Formula	Space group	Case	Theory	Remark	Result
tolovkite (IrSbS)	P213	(001) surface, 9.0 Å film	HSE06	-	EA 4.44 eV
YHOSe (100)	P2₁/m, No. 11	thickness t = 5.1 Å	PBEsol	-	E_vac − E_VBM 5.37 eV
Sc₅SiS₅	C2/m, No. 12	Hf replacing Sc (site 1 of 3), 1 of 20 replaced	optB88-vdW	doubtful: it includes the strain energy of another functional's geometry	substitutional energy 0.67 eV
Y2Al3Si2	C2/m	(100) surface, 19.8 Å film	HSE06	-	calculated energy band gap 0.00 eV